Simulation summary

titanium trisulfide (TiS$_3$), 2D sheet by HSE -> calculated band gap 1.15 eV
O4 Ru1 W1 [#65], -2% biaxial strain in the (010) plane, {110} in the parent tetragonal cell by GGA-PBEsol -> density of states within about 0.4 eV of the Fermi energy 0.473 states/eV per atom
C3 N2 Nb4 Ta1 [#38] by DFT-LDA -> density of states within about 0.4 eV of the Fermi energy 0.579 states/eV per atom
ordered RbCl$_{0.5}$Br$_{0.5}$ [#123] by PBE0@PBE -> calculated band gap 5.99 eV
(110)-oriented Al2 Co1 Ru1 surface [#123], d$_{slab}$ = 4.1 Å by GGA-PBEsol -> WF 4.80 eV
(100)-oriented epsilon-Ag$_3$Sn surface [#59], d$_{slab}$ = 9.6 Å by WC (remark: doubtful: it includes the strain energy of another functional's geometry) -> surface energy per unit area 0.73 J/m²
(001)-oriented Te4 Ti5 surface [#87], d$_{slab}$ = 3.7 Å by GGA-PBE -> mean NN distance 2.626 angstrom, z$_{max}$ − z$_{min}$ of the slab's atomic positions 3.111 angstrom, closest atom–atom distance 2.551 angstrom
rubidium hexafluorohafnate (Rb$_2$HfF$_6$) [#164] by GGA-PBE -> average high-frequency dielectric constant 2.119, static refractive index n(0) averaged over directions 1.456, double refraction (n$_e$ − n$_o$) -0.015
S2 Se2 Sn1 V1 [#6], 2D sheet, 1L by PET-OMat-S (machine-learned potential) (remark: doubtful: it includes the strain energy of another functional's geometry) -> formation energy -0.49 eV per atom
Pt1 Zn1 Zr2 [#99] by GGA-PBE (remark: doubtful: it includes the strain energy of another functional's geometry) -> formation energy -0.55 eV per atom
Li3 P1 S2 Se2 [#42] by DFT-LDA -> formation energy -0.90 eV per atom
B1 lead telluride, In incorporated on the Pb sublattice, 1 of 16 replaced by AM05 (remark: doubtful) -> total spin moment m$_s$ of the cell 0.246 μB, maximum atom-resolved spin moment 0.048 μB
titanium orthosilicate (TiSiO$_4$) [#216] by r²SCAN (remark: doubtful: the cell's symmetry or starting geometry may have kept it from a lower structure) -> mass density 1.893 g cm⁻³, unit cell dimension a 7.890 angstrom
Pb, (0001) film, about 15 Å thick by DFT-LDA -> density of states within about 0.2 eV of the Fermi energy 0.663 states/eV per atom
Al3 Na7 O8 [#2] by HSE06+D3(BJ) -> calculated max. energy gap near E$_F$ 4.525 eV, calculated energy gap between occupied and unoccupied states 4.525 eV
Mo1 S4 Te4 W3, 2D sheet by PET-MAD-S 1.6 (machine-learned potential) (remark: doubtful: the cell and its end members may not have kept one structure) -> mixing energy relative to isostructural WSTe and MoSTe sheets 2.961 meV atom⁻¹